First-principles data

crystal & space group & case & method & remark & defect formation enthalpy ΔHf [eV] \\
\hline
PbRu2O6 & P-31m & neutral Kr interstitial, 27-atom cell, from the pure elements & OFR2 & doubtful: it includes the strain energy of another functional's geometry & 4.6 \\